Simulation summary

Task: estimate the LAK on r²SCAN geometries result for an O atom (bonded to 1 Ga and 3 Zn; to 1 Ga and 2 Zn without the defect; 2.74 Å from the defect) at interstitial H (charge -1; as H on metal; nearest metals Zn at 1.6 Å, Zn at 1.8 Å, In at 2.7 Å, Zn at 3.2 Å and Zn at 3.6 Å) in a-InGaZnO4 (cooling rate 270 K/ps) (remark: such values missed their lab check; a learned potential made the glass; the structure isn't a minimum in HSE06; usually not the lowest form at this charge).
Answer: ¹⁷O quadrupolar coupling constant C_Q -3.67 MHz

Task: estimate the LAK on r²SCAN geometries result for an O atom (bonded to 1 In and 2 Ga; 3.18 Å from the defect) at interstitial H (charge -1; as a hydroxyl; nearest metals Zn at 2.3 Å, Zn at 2.4 Å, Ga at 2.5 Å, In at 2.7 Å and In at 3.0 Å) in amorphous In-Ga-Zn-O (In:Ga:Zn = 1:2:1) (remark: such values missed their lab check; a learned potential made the glass; metals trap two of the electrons, and in HSE06 such forms are almost never as stable as charge +1).
Answer: ¹⁷O quadrupolar coupling constant C_Q 4.90 MHz

Q: What does HSE06 on r²SCAN geometries give for an O atom (bonded to 2 In and 1 Ga; 2.92 Å from the defect) at an O vacancy (charge 0; the missing O was bonded to 3 In; nearest metals In at 1.6 Å, In at 2.0 Å, In at 2.2 Å, Ga at 3.0 Å and Zn at 3.2 Å) in amorphous In-Ga-Zn oxide (In:Ga:Zn = 4:2:3) (remark: such values missed their lab check; a learned potential made the glass)?
A: The ¹⁷O quadrupolar coupling constant C_Q is 4.49 MHz.

Task: estimate the r2SCAN result for an O atom (of a hydroxyl; neighbours Ga at 1.86 Å (which has 4 O), Zn at 2.15 Å (4 O); H at 0.972 Å; 0.97 Å from the defect) at interstitial H (charge -1; as a hydroxyl; nearest metals Ga at 2.3 Å, Zn at 2.8 Å, Ga at 3.0 Å, Ga at 3.1 Å and Ga at 3.1 Å) in amorphous GaZnO_x (Ga/Zn = 5/1) (remark: such values missed their lab check; a learned potential made the glass; metals trap two of the electrons, and in HSE06 such forms are almost never as stable as charge +1; the sign means little, as η is near 1).
Answer: ¹⁷O quadrupolar coupling constant C_Q -6.97 MHz and EFG tensor asymmetry 0.96